Calculated properties

one adsorbed tantalum atom at a step with a triangular microfacet (B type) on the (111) surface of palladium by RPBE (remark: the same calculation in r2SCAN+rVV10 missed its lab check on barriers; the adatom is metastable, as it's lower once it enters or rearranges the surface; the slab's magnetism may be an artefact) -> diffusion barrier for hopping along the lower step edge 0.205 eV
Ho-doped polar orthorhombic HfO₂ (Pca2₁) with Ho on 6.25% of cation sites and charge-compensating vacancies on 1.56% of O sites, stress-free, one quasi-random Hf30Ho2O63 cell by r2SCAN+rVV10 (remark: not checked against measurements) -> orientationally averaged ε_∞ 4.68
IrO2 (space group P42/mnm), Na migration by the vacancy mechanism, on Ir's site, paired with a vacancy of Ir by RPBE on r2SCAN geometries (remark: not checked against measurements; a structure wasn't relaxed in its final electronic state) -> solute–vacancy binding energy (positive = attractive) 0.05 eV
H interstitial close to the Si(111)/Si₃N₄ interface, 0.6 Å into the amorphous Si3N4 from interface 1, bonded to 1 N at charge +1, bonded to 1 Si at charge -1 by TASK (remark: one site in one model; the same calculation in HSE06 missed its lab check) -> ε(+1/-1) − E_VBM, Si 0.75 eV
amorphous In-Zn-O with In:Zn = 1:2, O atom (bonded to 4 Zn at 1.95 to 2.01 Å), defect-free, quenched sample 7 by LAK on r2SCAN geometries (remark: such values missed their lab check; a learned potential made the glass) -> ¹⁷O quadrupolar coupling constant C_Q 2.59 MHz
transition state for the gas-phase ligand-exchange reaction Hf(CH₃O)₄ + SiH₂Cl₂ → Hf(CH₃O)₃Cl + SiH₂ClOCH₃, singlet path, step 2 of 2 by ωB97X-D3(BJ) -> separation of the silicon and oxygen atoms between which the reaction forms a bond 1.81 Å, Si-O MBO (bond formed on reaction) 0.69
the reaction TiCp2* → Ti(Cp)* + (Cp)* on N/Ti-terminated TiN(100) by RPBE//rev-vdW-DF2 (remark: this method puts whole depositions too far uphill) -> ΔE of reaction with adsorbates at infinite separation -0.03 eV
low quartz (silicon(IV) oxide), complex of N on the O site and an interstitial Li atom, in its lowest form at each charge by HSE06 (remark: the supercell may bias an open shell's anisotropy; not checked against measurements) -> lowest principal elastic dipole moment at charge +1 and E_F = E_v (positive sign: defect expands the lattice) -0.5 eV, intermediate principal value of the elastic dipole tensor (positive = expansive) for charge state +1, Fermi level at the VBM 2.1 eV, largest elastic dipole eigenvalue at charge +1, Fermi energy at the valence-band maximum (positive if the lattice expands) 3.0 eV
wurtzite AlN co-doped with Zn (8.33% of cation sites) and Hf (8.33% of cation sites), (0001) film at -2% biaxial strain, one quasi-random Al40Zn4Hf4N48 cell, uniform polarization reversal through the layered hexagonal structure by r2SCAN+rVV10 (remark: this method missed its lab check; real films switch at far lower fields) -> intrinsic coercive field from max. dE/dP along the path, forward switching 41.1 MV/cm, ideal coercive field from the steepest point of the switching energy profile, backward 40.8 MV/cm
C (space group Fd-3m), Na on C's site, net spin 0 μB at charge +1 and 1 μB at charge 0, in a metastable form at charge 0 by HSE06 (remark: the spin is unsure; may be a broken-symmetry spin state; such values missed their lab check) -> reorganisation energy λ for q = +1, starting at the q = 0 equilibrium geometry 0.16 eV, Huang–Rhys S of the final charge state +1 after a vertical transition at the geometry of charge state 0 4.8, effective phonon frequency ħΩ for charge state +1 in the +1/0 configuration coordinate diagram 34 meV, reorganisation energy λ for q = 0, starting at the q = +1 equilibrium geometry 0.13 eV, Huang–Rhys S of the final charge state 0 after a vertical transition at the geometry of charge state +1 4.1, effective phonon frequency ħΩ for charge state 0 in the +1/0 configuration coordinate diagram 32 meV
In_Zn at the 180° (213̄0) domain wall in wurtzite ZnO, an IDB* with a kink every 2½ cells, whose step moves those kinks, charge +1, one defect per 89 Å² of wall by LDA on r2SCAN+rVV10 geometries (remark: not checked against measurements; uncorrected for its images' field, which can attract the wall) -> domain-wall step barrier through the defect, easier direction 0.270 eV, E_a for the wall step through the defect, harder direction 0.271 eV, maximum cumulative energy rise as the domain wall passes the defect, easier direction 0.554 eV, overall energy barrier for the domain wall to pass the defect, harder direction 0.556 eV
a-In–Ga–Zn–O with cation ratio In:Ga:Zn = 4:1:1, O atom (bonded to 1 In, 1 Ga and 1 Zn; 3.97 Å from the defect) at interstitial H (charge -1; as H on metal; nearest metals In at 1.9 Å, In at 2.0 Å, In at 2.7 Å, In at 2.9 Å and In at 3.5 Å) by LAK on r2SCAN geometries (remark: such values missed their lab check; a learned potential made the glass; usually not the lowest form at this charge) -> ¹⁷O quadrupolar coupling constant C_Q 3.98 MHz
4H-SiC(0001), with one H on each top Si atom, after replacing 12.2 H per nm² by I, 0.98 nm² cell by r2SCAN+rVV10 (remark: a rebuilt layer, which a real surface needn't reach; from a provisional projection; on the hexagonally stacked one of this polytype's two terraces) -> ⟨ICOHP⟩ of intact C–Si back bonds, before modification, surface C sites taking up 1 added I -7.08 eV, mean ICOHP of the intact C–Si back bonds after modification, for surface C bonded to 1 added I -7.02 eV
aqueous cleavage of the Ti-N bond of Ti(NH2)3-NHTi(NH2)3 (a cluster model of a nitrogen-rich nitride of Ti) by HF with H3O⁺, 3 further explicit waters, etchant at 1 mol/L, its parts already together, a path on which the metal first binds the new group by ωB97M-V/SMD//B3LYP-D4 (remark: this method missed its lab check; the metal has fewer neighbors than in many solids, so may react far more easily than its film; the metal may hold too few waters; ωB97M-V's barriers on metals are below measured ones; forms with a further bridge, which can be much lower, were left out) -> Δ‡G at 25 °C (greatest increase from the reactants or any preceding local minimum) 50.0 kJ mol⁻¹, log10 of the Eyring rate constant per bond (s⁻¹) at 25 °C and 1 M preassociated etchant 4.0
reaction Ni(Me-amd)2(g) + 7 CH3CH2OH(g) → Ni(s) + 7 CH2CHOH(g) + 2 N2(g) + 8 CH4(g), Me-amd: N,N'-dimethylacetamidinate by r2SCAN+rVV10//rev-vdW-DF2 (remark: this method missed its lab check, putting depositions too far uphill) -> ΔE_rxn (electronic) 2.32 eV, ΔG at 200 °C with each gas at 1 bar -4.65 eV, ΔG at 300 °C with each gas at 1 bar -5.90 eV, ΔG at 400 °C with each gas at 1 bar -7.14 eV
aqueous-phase hydrolysis of the Zr-O linkage by H₃O⁺ in the Zr(OH)₃-OZr(OH)₃ cluster representing ZrO₂, 1 further explicit water, etchant at 1 mol/L, hydrolysis by LC-ωPBE-D3(BJ)/SMD//B3LYP-D4 (remark: this method missed its lab check; includes the metal's uptake of water; the metal may hold too few waters; with so few waters the separated reactants lie too high, so the etchant seems too reactive; forms with a further bridge, which can be much lower, were left out) -> activation free energy ΔG‡ for breaking the Zr-O bond at 25 °C (referenced to infinitely separated reactants) -22.4 kJ mol⁻¹, relative Gibbs energy of the post-reaction complex (25 °C, separated reactants as zero) -26.0 kJ mol⁻¹
W(CH₃)₆ adsorbate on a tetragonal WSi₂(112) slab with Si termination and a pre-existing Cl adlayer of 6.4 atoms nm⁻², 1.24 nm² cell by r2SCAN+rVV10//rev-vdW-DF2 (remark: the same calculation in rev-vdW-DF2 missed its lab check on clean surfaces; the surface itself rearranges; an adsorbed state may be short-lived; only a state on top of the layer, and a chemisorbed one may have been missed; the layer has a lower arrangement that the search missed; may include a further rebuilding of the surface) -> chemisorption or physisorption energy (negative if bound) -0.47 eV
β-gallium sesquioxide (space group C2/m), complex of Ge on the Ga site and N on the O site, charge +1, spin 1/2, on the Ga site with 4 O at a mean 1.84 Å and the O site with 3 Ga at a mean 1.87 Å, about C1 symmetry, nucleus: Ga with 4 O at 1.83 to 1.86 Å, 3.42 Å from the atom with the most spin by PBEsol on HSE06 geometries -> Voronoi spin population of the atom -0.001 electrons
nitrogen incorporated in place of oxygen in an amorphous In-Zn-O network (In-to-Zn ratio of 1 to 5), at an O site originally bonded to Zn at 2.08 Å, Zn at 2.08 Å, In at 2.20 Å, In at 2.31 Å by r2SCAN (remark: a learned potential made the glass; not checked against measurements, and a related check on crystals missed; a single hole may be bound too weakly; one site in one model; includes a lasting rearrangement of the glass) -> effective U parameter (correlation energy) 0.01 eV
ordered Hf₀.₅Zr₀.₅O₂ (space group Pc), complex of Al on the Hf site and W on the Hf site, polar orthorhombic phase, Hf and Zr in alternate (001) planes, charge 0, spin 1/2, about C1 symmetry by PBEsol on HSE06 geometries -> total spin population on the Al atoms 0.00 electrons, total spin population on the Hf atoms 0.01 electrons, total spin population on the O atoms 0.25 electrons, total spin population on the W atoms 0.68 electrons, total spin population on the Zr atoms 0.06 electrons
H interstitial close to the Ge(001)/Al₂O₃ interface, 0.2 Å into the Ge from interface 1, the upper (001) face of Ge against Al2O3, bonded to 1 O at charge +1, bonded to 1 Ge at charge -1, Fermi level at the VBM of Ge, against H2 molecules by r2SCAN (remark: one site in one model; its depth differs with its charge; not checked against measurements) -> formation energy (q = +1) -0.63 eV
a-In–Ga–Zn–O with cation ratio In:Ga:Zn = 4:2:3, O atom (neighbours Ga at 1.89 Å (which has 4 O), Zn at 1.97 Å (4 O), In at 2.13 Å (5 O), In at 2.21 Å (5 O); 2.91 Å from the defect) at an O vacancy (charge +2; the missing O was bonded to 1 In, 1 Ga and 2 Zn; nearest metals Zn at 2.1 Å, In at 2.5 Å, Ga at 2.6 Å, Zn at 2.7 Å and Zn at 3.5 Å), 1 eV broadening, energy scale calibrated to ZnO's measured peak by r2SCAN with half a core hole (remark: such values missed their lab check; a learned potential made the glass; includes a lasting rearrangement of the glass) -> X-ray absorption onset E_onset at the O K edge (0.25 Mb criterion) 532.60 eV, normalized first moment of the O K-edge XAS spectrum over 528–548 eV 538.77 eV, E_peak (O K-edge XAS, peak 1 of 2) 536.9 eV, O K-edge photoabsorption peak location (no. 2 of 2) 539.2 eV
*CH₂C(O)CHCC → *CHC(O)CHCC + *H over Rh(100) by rev-vdW-DF2 (remark: not checked against measurements) -> ΔE of reaction with adsorbates at infinite separation 0.37 eV
wurtzite AlN (space group P63mc), Cr on Al's site, net spin 2 μB at charge +1 and 3 μB at charge 0 by HISS + one-dimensional multiphonon theory with HSE06 coupling (remark: other routes probably dominate; such values missed their lab check badly, and real capture can be far faster) -> direct multiphonon hole capture cross-section at 300 K, charge state 0 2.3e-23 cm²